Calculated properties

[PET-OMat-S (machine-learned potential)] NiTi [Pnma], (010) surface, 4.1 Å film: surface formation energy = 2.06 J m-2
[r²SCAN+SOC] SrYAu2Zn2 [P-3m1]: formation energy from the elements = -0.71 eV/atom
[AM05] Mg3Y4Ru2 [P2/m], (110)-oriented surface, 10.2 Å thick (remark: doubtful: it includes the strain energy of another functional's geometry): surface formation energy = 1.33 J m-2
[vdW-DF-C09] Mg2Pd5Ag4Au [Cm] (remark: doubtful: it includes the strain energy of another functional's geometry): formation energy referenced to the C2/m phases of Mg2Pd5Au5 and Mg2Pd5Ag5 = -4.981 meV per atom